Relaxed structures from a DFT study of these cases:
- C on O's site with added H near the interface of amorphous HfO2 on amorphous InGa3Zn2O8
- C on O's site near the interface of amorphous HfO2 on amorphous InGa3Zn2O8

They can include metastable forms and reference structures, such as a clean host or a free molecule. Learned potentials proposed many of the starting structures, and made any amorphous part.

A periodic cell (CGa30HHf40In10O159Zn20, charge +4, net moment 1 μB), relaxed in r2SCAN:
261
Lattice="11 0 0 0 11 0 0 0 25.96" pbc="T T T"
Ga 0.9 4.839 0.212
O 0.616 1.27 0.389
Ga 1.851 9.292 0.558
O 4.549 5.7 0.706
O 0.677 7.896 0.738
O 4.328 10.949 0.679
O 10.267 5.789 0.94
O 3.508 8.421 0.925
Zn 4.78 1.865 0.987
In 9.749 2.393 1.108
O 7.668 9.921 1.343
Zn 7.274 0.818 1.727
O 1.844 5.465 1.72
O 7.227 5.836 1.659
Zn 7.119 7.926 1.807
In 9.768 9.813 1.857
O 1.013 10.284 1.921
Ga 1.406 1.239 2.127
O 6.231 2.576 2.142
Zn 5.756 4.54 2.05
Ga 4.529 9.728 2.116
O 3.161 1.974 2.167
Ga 0.507 6.744 2.281
O 9.117 7.772 2.304
O 0.61 2.986 2.397
O 9.328 0.826 2.501
Ga 8.916 5.535 2.504
In 3.475 6.727 2.463
O 8.905 3.665 2.563
Zn 2.643 3.789 2.698
O 5.266 8.021 2.857
O 5.779 0.01 3.009
O 1.697 7.818 3.188
O 4.276 4.841 3.351
O 3.341 10.116 3.473
Zn 7.561 2.805 3.621
O 10.585 5.75 3.566
Zn 4.072 0.965 3.675
Ga 1.495 9.63 3.718
Ga 0.192 4.027 3.892
O 1.172 0.697 4.044
O 10.321 9.604 4.035
O 8.137 6.032 4.227
In 10.089 0.759 4.514
In 9.098 7.886 4.466
Ga 6.762 10.571 4.473
O 1.92 4.253 4.588
Ga 5.504 7.797 4.7
O 7.137 8.81 4.697
O 3.515 6.848 4.83
O 8.03 0.891 4.96
O 10.252 2.909 5.022
O 6.645 3.492 5.117
Ga 3.527 4.992 5.131
O 3.71 1.891 5.259
Ga 7.235 5.145 5.508
O 1.657 9.346 5.605
O 5.89 6.354 5.739
O 5.893 0.129 6.006
In 1.939 1.127 5.978
Ga 2.792 8.016 6.024
Zn 5.1 2.809 6.128
O 4.596 8.613 6.352
O 9.748 7.836 6.455
O 10.831 0.278 6.587
Zn 0.003 9.28 6.628
Ga 7.467 0.991 6.766
Ga 10.488 3.27 6.791
O 4.099 4.447 6.835
Ga 4.749 10.29 7.128
O 1.155 2.621 7.247
O 7.968 5.156 7.231
O 10.534 5.035 7.292
Zn 5.624 7.152 7.427
O 3.062 10.978 7.441
O 6.324 2.222 7.559
O 9.132 2.21 7.576
Ga 9.179 6.529 7.595
O 2.07 7.363 7.605
Zn 1.154 5.691 7.797
O 8.315 10.657 7.832
Ga 9.935 0.522 8.246
O 7.339 7.536 8.344
In 7.732 3.53 8.54
Ga 4.258 4.561 8.728
O 0.372 9.783 8.694
O 5.766 10.285 8.664
Zn 1.872 2.384 8.929
O 4.521 6.559 8.948
Ga 7.43 9.326 8.871
Ga 2.193 10.251 8.899
Zn 5.498 1.382 9.154
O 3.827 2.773 9.205
O 10.13 6.908 9.211
O 2.342 5.335 9.355
Ga 2.783 7.31 9.369
O 6.086 4.552 9.55
O 3.45 9.073 9.562
O 2.058 0.671 10.028
O 7.173 2.014 10.032
Ga 10.715 8.64 10.043
O 9.878 0.918 10.096
In 6.282 6.578 10.197
O 8.915 9.237 10.201
O 8.947 4.064 10.337
Ga 9.687 5.737 10.547
O 0.95 2.949 10.579
O 1.342 7.768 10.606
O 6.4 8.737 10.602
Ga 4.806 9.784 10.71
O 4.941 0.602 10.844
Ga 1.715 4.559 10.942
Ga 8.264 0.956 11.03
Zn 0.525 0.491 11.143
In 3.439 1.932 11.224
Zn 7.106 3.552 11.266
O 8.18 6.555 11.253
O 3.39 4.054 11.595
O 0.139 5.306 11.584
Ga 7.905 8.995 11.739
O 0.155 9.658 11.879
In 10.214 3.071 11.951
O 5.33 6.4 12.075
H 8.04 6.692 12.221
O 7.694 10.738 12.304
O 4.387 9.21 12.419
O 8.239 2.166 12.497
Ga 1.217 8.125 12.492
Ga 3.944 5.389 12.666
O 0.035 1.361 12.854
C 6.283 4.329 12.863
O 2.338 6.451 12.927
O 2.897 0.986 12.963
Zn 5.671 7.987 13.236
O 10.655 7.39 13.251
O 7.655 8.022 13.25
O 1.302 3.705 13.392
Zn 10.476 10.521 13.502
O 9.644 4.283 13.595
Hf 0.309 5.497 13.739
Zn 3.439 10.225 13.682
O 6.806 4.615 13.922
Hf 7.509 0.923 14.141
Hf 1.652 1.942 14.181
O 2.007 8.716 14.16
O 4.146 5.328 14.524
Zn 9.081 7.688 14.531
O 9.05 10.815 14.803
O 5.888 2.099 14.878
Hf 3.101 7.131 14.922
O 0.665 0.088 15.048
O 4.965 7.975 15.043
O 6.213 10.604 15.197
O 8.63 2.264 15.322
O 9.854 6.004 15.306
O 3.355 2.55 15.396
Hf 8.711 4.272 15.423
O 1.503 5.822 15.403
Hf 5.112 3.871 15.47
O 3.215 10.656 15.563
O 0.713 2.451 15.996
Hf 10.128 1.102 16.162
O 7.97 7.917 16.172
Hf 4.755 0.757 16.254
Hf 1.429 9.621 16.322
O 6.93 4.741 16.404
Hf 6.223 8.956 16.422
O 2.702 7.932 16.698
O 10.912 8.029 16.671
Hf 0.184 6.01 16.924
O 9.925 4.29 17.034
Hf 2.3 3.009 17.219
O 4.409 3.948 17.292
O 10.454 10.456 17.345
O 6.128 1.394 17.654
O 5.479 7.454 17.74
Hf 9.21 8.658 17.739
O 4.956 10.011 17.673
O 3.609 1.605 17.891
O 1.676 4.772 17.936
O 7.601 9.877 17.898
O 9.611 1.765 18.001
Hf 6.779 6.007 17.998
O 2.195 10.136 18.026
Hf 3.587 8.295 18.523
O 1.229 2.036 18.661
O 8.394 6.949 18.69
Hf 5.314 2.869 18.908
Hf 10.425 3.493 18.937
O 10.779 5.9 18.929
O 1.665 7.76 19.206
Hf 6.561 0.118 19.328
Hf 10.132 0.268 19.341
O 6.02 4.858 19.324
Hf 2.775 0.542 19.462
O 3.735 6.431 19.544
O 10.134 9.008 19.491
O 8.831 4.38 19.819
O 7.011 2.211 19.881
Hf 1.728 5.796 19.889
O 4.765 1.029 20.054
O 3.475 9.582 20.144
O 0.88 10.916 20.306
O 8.391 10.937 20.278
O 4.175 3.471 20.448
O 10.015 2.034 20.491
O 0.716 4.019 20.466
Hf 9.472 6.266 20.477
Hf 0.903 8.89 20.707
O 6.238 9.751 20.921
O 2.48 1.659 21.221
Hf 4.651 5.354 21.165
O 0.313 6.863 21.3
Hf 7.793 3.325 21.381
O 8.242 7.604 21.367
Hf 0.654 2.277 21.619
O 2.622 5.667 21.714
O 6.593 4.903 21.853
O 5.325 7.186 21.948
Hf 4.48 9.102 21.924
Hf 8.17 9.587 21.863
O 10.321 9.524 22.007
Hf 4.302 2.072 22.107
O 9.049 5.245 22.224
O 2.343 8.476 22.161
O 6.318 2.217 22.528
O 4.331 0.008 22.569
O 4.239 4.035 22.906
Hf 7.205 6.611 22.889
O 8.781 2.712 23.048
Hf 1.675 6.786 23.127
O 0.537 3.456 23.203
O 0.493 0.916 23.271
O 7.203 8.65 23.464
O 8.7 10.699 23.552
Hf 10.707 10.165 23.856
Hf 9.682 4.343 23.96
O 0.333 8.201 23.977
O 4.338 8.922 24.044
O 3.228 1.729 24.074
Hf 7.164 2.149 24.448
O 5.848 5.94 24.429
O 3.152 6.365 24.401
O 0.349 5.771 24.507
O 8.626 6.377 24.507
Hf 3.951 10.856 24.6
O 6.104 0.279 24.706
Hf 1.311 2.172 24.72
Hf 4.172 4.457 24.835
O 1.946 10.264 24.971
O 8.076 3.86 25.152
Hf 7.509 9.918 25.179
O 5.454 2.978 25.406
Hf 10.212 7.326 25.411
Hf 4.686 7.436 25.375
O 2.368 3.815 25.521
O 10.721 3.466 25.57
O 9.625 9.354 25.574
Zn 7.257 5.48 25.761
O 8.253 1.197 25.913
O 6.398 8.276 25.939

A periodic cell (CGa30HHf40In10O159Zn20, charge +1, net moment 2 μB), relaxed in r2SCAN:
261
Lattice="11 0 0 0 11 0 0 0 25.96" pbc="T T T"
O 6.295 8.408 0.013
Ga 0.878 4.849 0.198
O 0.632 1.325 0.367
Ga 1.823 9.357 0.551
O 4.521 5.745 0.739
O 4.282 10.989 0.66
O 0.553 8.048 0.818
O 10.285 5.833 0.948
O 3.458 8.461 0.914
Zn 4.777 1.888 0.984
In 9.741 2.438 1.083
O 7.713 9.963 1.332
Zn 7.29 0.855 1.716
O 1.842 5.508 1.688
O 7.19 5.87 1.709
Zn 7.096 7.973 1.784
In 9.804 9.821 1.826
O 1.052 10.367 1.936
Ga 1.413 1.295 2.118
O 6.231 2.619 2.135
Zn 5.724 4.576 2.084
Ga 4.509 9.771 2.089
O 3.167 2.026 2.173
Ga 0.52 6.78 2.273
O 9.058 7.787 2.322
O 0.603 3.034 2.37
O 9.352 0.867 2.468
O 8.911 3.726 2.545
Ga 8.912 5.611 2.515
In 3.475 6.765 2.466
Zn 2.646 3.839 2.697
O 5.238 8.076 2.855
O 5.779 0.057 2.974
O 1.719 7.861 3.163
O 4.253 4.896 3.378
O 3.36 10.161 3.484
Zn 7.572 2.862 3.611
O 10.603 5.8 3.56
Zn 4.063 1.009 3.692
Ga 1.52 9.667 3.733
Ga 0.181 4.072 3.871
O 10.323 9.648 3.989
O 1.191 0.76 4.059
O 8.186 6.062 4.268
In 10.103 0.808 4.495
In 9.076 7.955 4.475
Ga 6.761 10.646 4.452
O 1.911 4.254 4.57
Ga 5.459 7.885 4.703
O 7.115 8.882 4.682
O 8.035 0.969 4.924
O 3.466 6.888 4.876
O 10.251 2.974 5.019
O 6.622 3.562 5.079
Ga 3.476 5.043 5.163
O 3.706 1.959 5.264
Ga 7.22 5.199 5.515
O 1.639 9.329 5.6
O 5.892 6.431 5.7
O 5.892 0.222 5.972
In 1.925 1.239 6.011
Zn 5.085 2.902 6.139
Ga 2.759 8.015 6.123
O 4.581 8.679 6.339
O 9.743 7.909 6.446
O 10.836 0.341 6.544
Zn 0.013 9.335 6.652
Ga 7.479 1.089 6.75
Ga 10.479 3.4 6.784
O 4.102 4.524 6.84
Ga 4.744 10.37 7.093
O 7.933 5.217 7.245
O 1.091 2.667 7.302
O 10.537 5.14 7.317
O 3.048 0.023 7.403
Zn 5.665 7.223 7.398
O 6.336 2.324 7.536
O 9.13 2.302 7.546
Ga 9.133 6.622 7.604
O 2.057 7.424 7.719
O 8.339 10.757 7.791
Ga 9.968 0.62 8.216
O 7.4 7.646 8.24
Zn 0.934 5.893 8.289
In 7.742 3.601 8.585
O 0.383 9.852 8.643
O 5.78 10.4 8.603
Ga 4.216 4.661 8.767
Ga 7.448 9.424 8.847
O 4.575 6.62 8.883
Ga 2.198 10.338 8.896
Zn 1.747 2.676 9.024
Zn 5.485 1.499 9.115
O 3.779 2.874 9.133
O 10.204 6.928 9.195
Ga 2.865 7.388 9.457
O 6.064 4.572 9.637
O 2.38 5.477 9.624
O 3.474 9.176 9.571
O 1.96 0.78 9.971
O 7.235 1.977 9.976
Ga 10.715 8.726 10.001
O 9.965 1.027 10.06
O 8.938 9.352 10.126
In 6.344 6.647 10.175
O 8.896 4.145 10.365
O 6.427 8.846 10.494
Ga 9.559 5.865 10.633
O 1.332 7.878 10.584
Ga 4.872 9.911 10.663
O 4.889 0.739 10.77
O 1.175 3.157 10.783
Ga 8.34 0.894 10.972
In 3.344 2.032 11.143
Zn 0.545 0.506 11.218
O 8.161 6.854 11.179
Zn 7.133 3.413 11.306
Ga 1.866 4.832 11.449
O 3.588 4.038 11.728
O 10.955 5.325 11.675
Ga 7.958 8.802 11.687
O 5.048 6.725 11.835
O 0.074 9.652 11.843
In 10.261 3.15 12.006
O 7.759 10.686 12.218
O 8.257 2.145 12.439
O 4.498 9.438 12.391
Ga 4.799 5.089 12.525
Ga 1.116 8.086 12.473
O 2.072 6.363 12.787
O 2.831 1.041 12.883
O 0.012 1.352 12.914
C 6.617 4.433 12.9
H 7.436 5.06 13.238
Zn 5.658 8.107 13.164
O 1.274 3.804 13.337
O 10.567 7.454 13.389
O 7.566 8.232 13.373
Zn 10.288 10.44 13.435
Zn 3.38 10.286 13.591
O 9.639 4.208 13.775
Hf 0.169 5.546 13.847
O 2.104 8.66 14.026
Hf 7.394 0.863 14.07
Hf 1.715 2.082 14.127
O 4.243 5.266 14.309
Zn 8.97 7.602 14.542
Hf 3.117 6.953 14.662
O 8.82 10.693 14.734
O 5.701 1.981 14.819
O 4.894 7.912 14.938
O 0.289 10.544 15.092
O 6.12 10.532 15.206
O 8.518 2.139 15.297
O 1.586 5.736 15.316
Hf 5.182 3.836 15.355
O 3.03 10.839 15.421
O 3.15 2.866 15.487
O 6.984 4.854 15.647
O 9.957 5.941 15.582
Hf 8.89 4.137 15.738
O 0.646 1.944 15.827
Hf 9.943 0.823 16.087
O 7.982 7.869 16.166
Hf 1.509 9.435 16.162
Hf 4.702 0.611 16.266
Hf 6.165 8.763 16.36
O 2.679 7.694 16.567
O 10.93 8.077 16.762
O 10.904 4.042 16.954
Hf 0.566 6.144 17.033
Hf 1.848 2.977 17.197
O 5.136 4.057 17.278
O 4.739 9.825 17.469
O 9.978 10.386 17.534
O 5.46 7.232 17.599
O 6.025 1.222 17.683
O 8.388 4.303 17.7
Hf 9.071 8.496 17.808
O 3.485 1.78 17.864
O 9.54 1.846 17.863
Hf 6.771 5.598 17.887
O 2.084 10.092 17.904
O 2.102 4.847 17.978
O 7.344 9.626 17.981
Hf 3.631 8.098 18.407
O 1.036 1.778 18.641
O 8.165 6.832 18.721
Hf 5.247 2.786 18.902
Hf 10.042 3.651 18.86
O 10.71 5.759 18.876
O 1.659 7.553 19.027
Hf 10.152 0.47 19.244
Hf 6.543 0.02 19.327
Hf 2.686 0.473 19.342
O 6.115 4.71 19.529
O 3.825 6.419 19.63
O 10.095 8.4 19.581
O 6.959 2.091 19.856
Hf 1.776 5.649 19.906
O 4.664 0.94 19.999
O 3.442 9.443 20.013
O 8.449 10.817 20.143
O 8.845 4.512 20.239
O 0.807 10.75 20.197
O 0.726 3.927 20.296
O 9.872 2.104 20.462
O 4.142 3.439 20.467
Hf 9.437 6.473 20.457
Hf 0.89 8.751 20.549
O 6.203 9.797 20.974
O 2.37 1.594 21.14
Hf 4.722 5.334 21.201
Hf 7.613 3.303 21.324
O 0.388 6.763 21.282
O 8.069 7.688 21.345
Hf 0.573 2.333 21.519
O 2.655 5.599 21.736
Hf 8.153 9.63 21.847
Hf 4.404 9.059 21.853
O 6.615 4.915 22.039
O 5.301 7.195 21.999
O 10.299 9.457 21.965
Hf 4.194 2.023 22.054
O 2.31 8.436 22.086
O 6.212 2.159 22.521
O 9.115 5.682 22.458
O 4.229 10.969 22.524
O 4.225 3.992 22.924
O 8.693 2.824 22.963
Hf 7.245 6.682 22.963
O 0.474 3.496 23.126
Hf 1.651 6.769 23.079
O 0.442 0.949 23.223
O 7.225 8.717 23.511
O 8.707 10.768 23.512
Hf 10.706 10.166 23.774
Hf 9.654 4.392 23.896
O 3.175 1.716 24.027
O 0.362 8.208 23.972
O 4.282 8.921 24.009
Hf 7.103 2.205 24.416
O 3.115 6.37 24.407
O 0.327 5.793 24.511
O 5.806 5.98 24.479
Hf 3.93 10.855 24.559
O 6.074 0.311 24.688
Hf 1.269 2.19 24.661
O 8.505 6.554 24.727
Hf 4.146 4.495 24.814
O 1.917 10.29 24.944
O 8.042 3.919 25.099
Hf 7.516 9.977 25.165
O 5.426 3.008 25.408
Hf 10.213 7.359 25.398
Hf 4.647 7.469 25.366
O 10.687 3.498 25.528
O 2.338 3.825 25.483
O 9.63 9.417 25.521
Zn 7.212 5.487 25.814
O 8.211 1.263 25.885

A periodic cell (CGa30HHf40In10O159Zn20, charge +4, net moment 1 μB), relaxed in r2SCAN:
261
Lattice="11 0 0 0 11 0 0 0 25.96" pbc="T T T"
Ga 0.874 4.827 0.213
O 0.603 1.269 0.382
Ga 1.83 9.288 0.555
O 4.525 5.693 0.705
O 0.648 7.896 0.735
O 4.307 10.946 0.676
O 10.246 5.782 0.936
O 3.488 8.417 0.926
Zn 4.76 1.863 0.981
In 9.727 2.388 1.103
O 7.645 9.915 1.336
Zn 7.253 0.814 1.722
O 1.826 5.461 1.717
O 7.209 5.835 1.66
Zn 7.096 7.923 1.805
In 9.752 9.808 1.849
O 1 10.283 1.918
Ga 1.393 1.242 2.119
O 6.203 2.579 2.141
Zn 5.731 4.543 2.053
Ga 4.511 9.729 2.117
O 3.147 1.978 2.167
Ga 0.491 6.742 2.274
O 9.096 7.771 2.303
O 0.59 2.986 2.387
O 9.313 0.818 2.489
Ga 8.896 5.526 2.508
In 3.457 6.727 2.47
O 8.876 3.657 2.557
Zn 2.643 3.793 2.703
O 5.244 8.021 2.866
O 5.765 0.012 3.013
O 1.682 7.815 3.186
O 4.264 4.859 3.369
O 3.328 10.121 3.475
Zn 7.531 2.806 3.622
O 10.568 5.747 3.558
Zn 4.061 0.974 3.676
Ga 1.484 9.628 3.717
Ga 0.189 4.03 3.885
O 1.165 0.7 4.037
O 10.312 9.608 4.035
O 8.124 6.026 4.239
In 10.081 0.774 4.498
In 9.077 7.89 4.455
Ga 6.75 10.58 4.479
O 1.918 4.242 4.583
Ga 5.486 7.8 4.711
O 7.118 8.817 4.697
O 8.017 0.916 4.94
O 3.491 6.857 4.862
O 10.249 2.918 5.016
O 6.627 3.495 5.126
Ga 3.502 5.002 5.16
O 3.708 1.889 5.272
Ga 7.216 5.145 5.525
O 1.654 9.355 5.612
O 5.879 6.364 5.756
O 5.905 0.135 6.026
In 1.936 1.108 5.977
Ga 2.779 8.023 6.064
Zn 5.082 2.824 6.152
O 9.745 7.849 6.431
O 4.592 8.616 6.38
O 10.818 0.297 6.566
Zn 10.973 9.312 6.593
Ga 7.476 1.034 6.752
Ga 10.511 3.293 6.779
O 4.104 4.468 6.87
Ga 4.769 10.294 7.149
O 1.15 2.595 7.25
O 10.534 5.056 7.262
O 7.941 5.164 7.26
Zn 5.604 7.158 7.447
O 3.083 10.982 7.452
O 6.327 2.244 7.571
O 9.144 2.244 7.573
Ga 9.172 6.537 7.563
O 2.096 7.391 7.669
O 8.327 10.699 7.808
Zn 1.03 5.815 7.991
Ga 9.945 0.562 8.242
O 7.368 7.57 8.283
In 7.75 3.531 8.579
O 0.385 9.827 8.668
O 5.789 10.277 8.695
Ga 4.252 4.571 8.772
Ga 7.469 9.349 8.841
Zn 1.883 2.405 8.925
Ga 2.209 10.251 8.901
O 4.58 6.56 9.043
O 10.247 6.909 9.128
Zn 5.519 1.385 9.166
O 3.838 2.769 9.217
O 2.361 5.362 9.436
Ga 2.823 7.323 9.42
O 6.098 4.525 9.63
O 3.471 9.088 9.589
O 2.057 0.672 10.027
O 7.205 1.981 10.023
Ga 10.72 8.667 9.98
O 9.887 0.989 10.104
In 6.459 6.555 10.146
O 8.935 9.307 10.132
O 8.921 4.153 10.364
O 0.985 2.957 10.584
Ga 9.678 5.848 10.556
O 1.34 7.821 10.604
O 6.392 8.661 10.631
Ga 4.86 9.768 10.705
O 4.975 0.592 10.873
Ga 8.245 0.856 11.021
Ga 1.748 4.546 11.03
Zn 0.527 0.492 11.153
In 3.438 1.89 11.214
O 8.283 6.831 11.16
Zn 7.07 3.475 11.344
O 3.487 4.021 11.605
O 0.14 5.331 11.556
Ga 8.007 8.744 11.694
In 10.154 3.053 11.828
O 0.121 9.679 11.882
O 5.674 5.867 12.315
O 7.778 10.613 12.281
O 4.377 9.206 12.428
O 8.116 2.13 12.479
H 7.67 5.524 12.469
Ga 1.177 8.147 12.476
O 10.967 1.402 12.842
C 6.717 5.075 12.771
Ga 3.901 5.324 12.757
O 2.81 0.959 12.934
O 2.456 6.492 12.852
O 10.654 7.376 13.239
O 1.358 3.759 13.314
O 7.628 8.185 13.395
O 9.617 4.214 13.534
Zn 5.78 8.487 13.462
Zn 10.402 10.533 13.483
Hf 0.223 5.475 13.694
Zn 3.325 10.216 13.659
O 6.702 4.582 13.995
Hf 7.468 0.856 14.108
Hf 1.596 1.981 14.142
O 1.978 8.691 14.14
O 4.07 5.248 14.578
Zn 9 7.627 14.558
O 5.824 2.016 14.844
O 9.012 10.79 14.821
Hf 3.069 7.114 14.925
O 0.636 0.089 15.027
O 4.926 7.931 15.092
O 9.772 5.954 15.243
O 6.153 10.51 15.152
O 8.572 2.225 15.291
Hf 8.604 4.23 15.343
O 1.427 5.83 15.34
O 3.312 2.487 15.374
Hf 5.132 3.82 15.467
O 3.179 10.589 15.563
O 0.658 2.48 15.943
Hf 10.089 1.093 16.14
Hf 4.696 0.719 16.235
O 7.881 7.779 16.278
Hf 1.372 9.606 16.316
O 6.88 4.653 16.453
Hf 6.191 8.926 16.493
O 10.833 7.99 16.638
O 2.635 7.904 16.694
Hf 0.112 5.959 16.883
O 9.829 4.281 17.002
Hf 2.265 2.984 17.188
O 4.351 3.903 17.275
O 10.43 10.437 17.325
O 6.08 1.371 17.629
O 4.917 9.992 17.698
O 5.43 7.429 17.773
Hf 9.179 8.623 17.752
O 3.561 1.566 17.869
O 1.611 4.75 17.889
O 7.578 9.869 17.879
O 9.563 1.745 17.977
Hf 6.771 6.002 17.987
O 2.149 10.112 18.018
Hf 3.531 8.273 18.52
O 1.179 2.012 18.62
O 8.348 6.951 18.753
Hf 5.278 2.861 18.885
Hf 10.371 3.478 18.9
O 10.732 5.899 18.897
O 1.62 7.75 19.206
Hf 6.525 0.114 19.322
Hf 10.1 0.254 19.322
O 5.975 4.855 19.301
Hf 2.739 0.522 19.45
O 3.677 6.404 19.524
O 10.107 9.005 19.485
O 8.792 4.365 19.805
O 6.976 2.199 19.862
Hf 1.679 5.779 19.866
O 4.729 1.016 20.04
O 3.427 9.566 20.142
O 0.845 10.909 20.299
O 8.359 10.921 20.264
O 4.147 3.456 20.433
O 0.668 4.005 20.433
O 9.976 2.02 20.468
Hf 9.442 6.246 20.476
Hf 0.875 8.883 20.709
O 6.205 9.743 20.912
Hf 4.613 5.342 21.142
O 2.442 1.658 21.2
O 0.28 6.848 21.289
Hf 7.757 3.313 21.371
O 8.23 7.594 21.386
Hf 0.613 2.267 21.6
O 2.579 5.647 21.694
O 6.557 4.895 21.836
O 5.288 7.173 21.933
Hf 4.448 9.092 21.919
Hf 8.139 9.578 21.858
O 10.293 9.514 22.003
Hf 4.267 2.062 22.093
O 9.008 5.221 22.216
O 2.314 8.459 22.16
O 6.283 2.206 22.515
O 4.296 10.999 22.56
O 4.206 4.026 22.893
Hf 7.168 6.6 22.881
O 8.748 2.698 23.039
Hf 1.647 6.766 23.116
O 0.501 3.447 23.185
O 0.463 0.906 23.259
O 7.159 8.643 23.456
O 8.671 10.686 23.547
Hf 10.682 10.153 23.849
Hf 9.651 4.332 23.951
O 0.308 8.188 23.969
O 4.311 8.915 24.04
O 3.199 1.721 24.062
Hf 7.135 2.14 24.439
O 5.819 5.931 24.425
O 3.126 6.356 24.391
O 0.321 5.759 24.5
O 8.598 6.373 24.498
Hf 3.926 10.85 24.594
O 6.078 0.269 24.698
Hf 1.283 2.166 24.704
Hf 4.146 4.449 24.823
O 1.922 10.254 24.965
O 8.042 3.855 25.139
Hf 7.48 9.906 25.172
O 5.425 2.969 25.394
Hf 10.188 7.314 25.404
Hf 4.657 7.428 25.373
O 2.339 3.809 25.508
O 10.692 3.457 25.56
O 9.598 9.344 25.567
Zn 7.233 5.477 25.76
O 8.224 1.196 25.909
O 6.371 8.265 25.937
